[DFT (PBE)] Cd2Mn3O8 in No. 186: E_form = -1.5 eV per atom
[optB88-vdW] TaMoS4 in No. 8: E_form = -1.2 eV per atom
[r²SCAN+D4] InSbSe3 in R3m: E_form = -0.5 eV per atom
[DFT (PBE)] Ga3TeSe2, isolated sheet: E_form = -0.5 eV per atom
[DFT (PBEsol)] Pt2Si in Pnma: E_form = -0.7 eV per atom [lab value: Pt2Si (I4/mmm): formation enthalpy -213.4 kJ/mol]
[DFT (PBE)] Hf3WAl2C2 in No. 156: E_form = -0.6 eV per atom
[DFT-LDA] Si3Ge2Sn in No. 156 (remark: doubtful: it includes the strain energy of another functional's geometry): E_form = 0.1 eV per atom
[DFT (PBE)] AlGa2Se2S, isolated sheet: E_form = -0.7 eV per atom
[rSCAN] AuScSSe in No. 156, isolated sheet, 1 ML (remark: doubtful: it includes the strain energy of another functional's geometry): E_form = -1.0 eV per atom
[MACE-MPA-0 (machine-learned potential)] Fe2Co2PdPtNi2 in No. 160: E_form = 0.0 eV per atom
[rev-vdW-DF2] In2BrI in Amm2: E_form = -0.8 eV per atom
[rSCAN] ordered AlP0.5As0.5 in No. 31 (remark: doubtful: it includes the strain energy of another functional's geometry): E_form = -0.7 eV per atom
[MACE-MPA-0+D3(BJ) (machine-learned potential)] Hg4TeSO8 in P2: E_form = -0.9 eV per atom
[PBE+D3(BJ)] ZrMoS4 in No. 59: E_form = -1.1 eV per atom
[DFT (PBEsol)] Al6WO12 in No. 148: E_form = -2.8 eV per atom
[DFT-LDA] LiNS3 in No. 167: E_form = -0.2 eV per atom